Computed values

B2C2Ca in I4/mcm, tetragonal, (1 0 0) slab, 10.7 Å thick film / HSE06 / theoretical energy band gap: 1.89 eV
O4VW in Pbcn, orthorhombic, (0 1 0) slab, 16.6 Å thick film / HSE06 (remark: not the ground state; doubtful: the cells may be in different spin or electronic states, so their differences needn't come from the stated change) / theoretical energy band gap: 0.94 eV
Mo5Nb2Ta in I4/mmm, tetragonal, (1 0 0) slab, 4.5 Å thick film / HSE12s / theoretical energy band gap: 0.00 eV
SnPt3S4Se4 in Cm / HSE06+D3(BJ) / theoretical energy band gap: 0.72 eV
Pt4Ni4Ga, (100) film, about 8 Å thick (on the ordered crystal's own axes), with Au for the outermost Ni / HSE06 / theoretical energy band gap: 0.00 eV
Al2GaP3 in C2/m, monoclinic / GGA-PBEsol / theoretical energy band gap: 0.00 eV
ordered Hf0.5Zr0.5O2 in Pc, monoclinic, (0 1 0) slab, 5.0 Å thick film / PBE0@PBE / theoretical energy band gap: 5.94 eV
HfMo2N3 in P6_322, hexagonal, (10-10) slab, 13.0 Å thick film / HSE06 / theoretical energy band gap: 0.00 eV
Zr5Se4 in I4/m, (110) surface, 21.9 Å film / r²SCAN+SOC / theoretical energy band gap: 0.00 eV
CoNbTe2 in Cmce, orthorhombic / LDA / theoretical energy band gap: 0.00 eV
Hf5Zn3 in P4/mmm, tetragonal, (1 1 0) slab, 11.3 Å thick film / HSE06 / theoretical energy band gap: 0.00 eV
stannite-type CuInS4Zn2, (1 0 0) slab, 13.6 Å thick film / HLE16 / theoretical energy band gap: 2.11 eV